DFT results

Q: What does HSE give for a sheet of Mo2SSe2Te?
A: The computed widest band gap in the vicinity of the Fermi level is 1.903 eV and the computed electronic gap between occupied and empty levels is 1.903 eV.

Task: estimate the MACE-MPA-0 (machine-learned potential) result for rhombohedral Zn₃CdO₈ (space group #148).
Answer: average volume per atom 10.9 Å^3/atom